Calculated properties

Within r2SCAN, the Si self-interstitial in 3C-SiC (μ_tot(q = +4) = 0 μB, μ_tot(q = +3) = 1 μB) (remark: depends on the cell's size; from an extrapolated curve; such barriers missed their lab check, and real ones can be far lower) is found to have a classical capture barrier from the configuration-coordinate curves (electron capture at charge +4) of 0.84 eV.